Calculated properties

Q: What does HISS give for the (10-10) facet of Cu-Al compound Cu$_{2}$Al (P-3m1) (3.6 Å thin film)?
A: The work function is 3.83 eV.

Q: What does HSE06 give for a (10-10) film of Sc3Ru2NiSn3 (about 13 Å thick (on the ordered crystal's own axes), with Ti for the outermost Sc)?
A: The work function is 4.45 eV.

Q: What does HSE03 give for the (110) facet of Ba-Sr-In compound BaSrIn (F-43m) (14.4 Å thin film)?
A: The work function is 2.69 eV.

Q: What does HSE06 give for the (110) facet of Ba$_{2}$CaFeO$_{6}$ (barium calcium iron oxide) (Fm-3m) (11.5 Å thin film) (remark: doubtful: this k-mesh is coarse for a metal)?
A: The work function is 4.94 eV.

Task: estimate the r2SCAN result for the (100) facet of Sc$_{5}$GeSe$_{5}$ (C2/m) (11.4 Å thin film).
Answer: work function 3.76 eV

Task: estimate the vdW-DF2 result for the (100) facet of Co-Pt compound Co$_{8}$Pt$_{3}$ (C2/m) (11.7 Å thin film).
Answer: work function 5.09 eV

Q: What does PBEsol give for the (110) surface of Zr5Ru (P4/mmm) (9.2 Å film)?
A: The work function is 4.00 eV.

Q: What does HSE06 give for the (110) surface of Ta2Mo (I4/mmm) (11.3 Å film)?
A: The work function is 4.81 eV.

Task: estimate the LDA result for the (010) facet of Ir-Ag-Zn compound IrAg$_{2}$Zn$_{8}$ (Immm) (10.1 Å thin film).
Answer: work function 4.38 eV

Q: What does PBEsol give for a (100)-cut slab of Ir-Cu-Zn-Ga compound IrCuZnGa (approximately 10 Å thick, with Li on the outermost Cu sites)?
A: The work function is 4.19 eV.

Q: What does HSE06 give for the (100) facet of Ni-Au compound NiAu$_{5}$ (C2/m) (13.1 Å thin film) (remark: doubtful)?
A: The work function is 5.04 eV.

Task: estimate the HISS result for the (001) surface of Pt7Ag4 (C2/m) (13.4 Å film).
Answer: work function 5.48 eV